Calculations on InCu₃O₆ (No. 65) with r2SCAN+U yield a shear modulus of elasticity of 74 GPa and a Young's modulus E of 197 GPa.
Calculations on CuGd₃O₆ (No. 148) with r2SCAN+U yield a shear modulus of elasticity of 47 GPa and a Young's modulus E of 125 GPa.